Calculated properties

With RPBE-D3//r2SCAN+rVV10, we obtain for SiHCl₃/Si(111):H, with each top-layer Si bonded to a single H (molecular adsorption, coverage 0.87 nm⁻²) (remark: not checked against measurements) a binding energy to the surface (negative if bound) of -0.28 eV.
Calculations on surface-bound Al(CH₃O)I₂ on aluminum-terminated Al₃Ta(110) with r2SCAN+rVV10//rev-vdW-DF2 (remark: the same calculation in rev-vdW-DF2 missed its lab check) yield a ΔE_ads (negative for stable adsorption) of -3.26 eV and a reaction energy of formation from solid aluminum and the gases CH₄, H₂O, HI and H₂ of -4.67 eV.
Calculations on HI adsorbed on the clean RuAl(110) surface (molecular adsorption, coverage 1.00 nm⁻²) with RPBE (remark: the same calculation in r2SCAN+rVV10 missed its lab check; at best metastable, as a reacted form is lower in r2SCAN+rVV10) yield a binding energy to the surface (negative if bound) of -0.25 eV.
Calculations on HBr on the GaN(0001) surface with 3/4 ML OH and 1/4 ML H₂O on the top Ga atoms (molecular adsorption, coverage 0.95 nm⁻²) with RPBE-D3//r2SCAN+rVV10 (remark: not checked against measurements; the slab has an unscreened polarization field; the surface is metastable, as it has a lower form; at best metastable, as a reacted form is lower in r2SCAN+rVV10) yield a binding energy to the surface (negative if bound) of -0.20 eV.
Calculations on SiH3(NMe2) adsorbed on TiN(111), with a full layer of NH in the places of the next N (molecular adsorption, coverage 1.08 nm⁻²) with vdW-DF2 (remark: not checked against measurements; an idealized termination) yield a binding energy to the surface (negative if bound) of -0.47 eV.
With r2SCAN+rVV10, we obtain for (allyl)(cyclopentadienyl)palladium adsorbed on α-cristobalite SiO2(101) with 4.9 single silanols per nm² (coverage 0.61 per nm², intact) (remark: this method missed its lab check) a binding energy to the surface (negative if bound) of -0.81 eV.
With r2SCAN+rVV10, we obtain for Mo(C₆H₆)₂ adsorbate on a hydroxylated TiO₂(001) anatase surface with a terminal OH coverage of 4.7 per nm² (molecular adsorption, coverage 0.78 nm⁻²) (remark: not checked against measurements; the gap nearly closes, so it's sensitive to the cell and method; the real surface's reconstruction is left out) a binding energy to the surface (negative if bound) of -1.26 eV.
With rev-vdW-DF2//r2SCAN+rVV10, we obtain for acetylacetone (enol) adsorbed on bare monoclinic HfO2(001) (molecular adsorption, coverage 0.95 nm⁻²) (remark: the surface is metastable, as it has a lower form; at best metastable, as a reacted form is lower in r2SCAN+rVV10; a bond of the surface opens) a binding energy to the surface (negative if bound) of -2.30 eV.